According to PBEsol, MoNb2TaC4 (Cm, No. 8) (+3.6% shear, axes [100] and [010]) has a density of states within about 0.2 eV of the Fermi level of 0.310 states/eV per atom, an energy relative to the unstrained cell of 11.94 meV/atom and a shear stress of 9.772 GPa.
At the r²SCAN-L level, YLuAu6 (Pmm2) (+1.5% uniaxial strain along [001]) shows a density of states within about 0.2 eV of the Fermi level of 0.323 states/eV per atom.
According to PBEsol+SOC, CuAgPtCo (Pmm2, No. 25) (lattice fixed to that of CoNiAgCu) has a density of states within about 0.2 eV of the Fermi level of 0.997 states/eV per atom, a largest spin moment on one atom of 1.467 μB and a largest orbital moment on one atom, in size of 0.138 μB.
According to LDA, AuRh2Ge (Fm-3m, No. 225) (lattice fixed to that of Rh2CuGe) has a density of states within about 0.2 eV of the Fermi level of 0.501 states/eV per atom and a mean Fermi velocity of 4.205 10⁵ m/s.
At the r2SCAN level, Hf3Ge2 (P4/mbm, No. 127) (+6.75% shear, axes [001] and [110]) shows a density of states within about 0.2 eV of the Fermi level of 0.614 states/eV per atom, an energy relative to the unstrained cell of 29.12 meV/atom and a shear stress of 7.344 GPa.
According to PBEsol, Ni3Co4Cu (C2/m, No. 12) has a density of states within about 0.2 eV of the Fermi level of 1.087 states/eV per atom, a spin polarisation near the Fermi level of -71.63 % and a largest spin moment on one atom of 1.602 μB.
At the HISS level, Al3PtNi2 (Cmmm, No. 65) shows a density of states within about 0.2 eV of the Fermi level of 0.257 states/eV per atom.
At the PBEsol level, D022 Al3V (I4/mmm, No. 139) (biaxially strained by -1% in the (110) plane) shows a density of states within about 0.2 eV of the Fermi level of 0.246 states/eV per atom, a mean Fermi velocity of 2.006 10⁵ m/s, an energy relative to the unstrained cell of 3.140 meV/atom and a mean in-plane stress, positive in tension of -3.494 GPa.